- single Mo adatom on Al(111) with W in a quarter of its top layer: r²SCAN+rVV10 (remark: this method missed its lab check on metal adatoms; the adatom is partly embedded, or the surface buckles under it; the added element's arrangement is assumed) adatom adsorption energy, E_ads = E(slab+atom) − E(slab) − E(atom) -3.752 eV
- one Cu adatom on pseudomorphic 2 ML Cu/W(110): RPBE (remark: the same calculation in r2SCAN+rVV10 missed its lab check on metal adatoms; a lower site may have been missed; the adatom is partly embedded, or the surface buckles under it; the added element's arrangement is assumed) adatom adsorption energy, E_ads = E(slab+atom) − E(slab) − E(atom) -2.451 eV
- isolated Ta adatom on Hf(0001): RPBE (remark: the same calculation in r2SCAN+rVV10 missed its lab check on metal adatoms; the slab's magnetism may be an artefact) adatom adsorption energy, E_ads = E(slab+atom) − E(slab) − E(atom) -5.135 eV
- isolated Co atom on Pt(111) precovered with 1/4 monolayer of N: DFT-PBEsol (remark: the same calculation in r2SCAN+rVV10 missed its lab check on metal adatoms; the added element's arrangement is assumed) adatom adsorption energy, E_ads = E(slab+atom) − E(slab) − E(atom) -4.337 eV
- isolated Pd adatom on the bare NiAl(110) surface: RPBE (remark: the same calculation in r2SCAN+rVV10 missed its lab check on metal adatoms) adatom adsorption energy, E_ads = E(slab+atom) − E(slab) − E(atom) -3.187 eV
- Co monomer on a monolayer of Pt strained pseudomorphically to Ir(111): r²SCAN+rVV10 (remark: this method missed its lab check on metal adatoms; the added element's arrangement is assumed) adatom adsorption energy, E_ads = E(slab+atom) − E(slab) − E(atom) -3.687 eV
- isolated Pb adatom on Au(111): DFT-PBEsol (remark: the same calculation in r2SCAN+rVV10 missed its lab check on metal adatoms) adatom adsorption energy, E_ads = E(slab+atom) − E(slab) − E(atom) -3.671 eV
- isolated In adatom on Zn(0001): r²SCAN+rVV10 (remark: this method missed its lab check on metal adatoms) adatom adsorption energy, E_ads = E(slab+atom) − E(slab) − E(atom) -1.925 eV
- a single Co adatom on Mo(110) with Zn in a quarter of its top layer: RPBE (remark: the same calculation in r2SCAN+rVV10 missed its lab check on metal adatoms; the added element's arrangement is assumed) adatom adsorption energy, E_ads = E(slab+atom) − E(slab) − E(atom) -3.804 eV
- isolated Ni adatom on the bare RuO₂(110) surface: RPBE (remark: the same calculation in r2SCAN+rVV10 missed its lab check on metal adatoms; the slab's magnetism may be an artefact) adatom adsorption energy, E_ads = E(slab+atom) − E(slab) − E(atom) -2.631 eV
- lone Ni adatom on biaxially stretched single-layer WSe₂ (3% tensile strain): DFT-PBEsol (remark: the same calculation in r2SCAN+rVV10 missed its lab check on metal adatoms; the adatom is metastable, as it's lower once it enters or rearranges the surface) adatom adsorption energy, E_ads = E(slab+atom) − E(slab) − E(atom) -3.535 eV
- Nb/WC(0001) (W-terminated, clean), single adatom: r²SCAN+rVV10 (remark: this method missed its lab check on metal adatoms) adatom adsorption energy, E_ads = E(slab+atom) − E(slab) − E(atom) -5.785 eV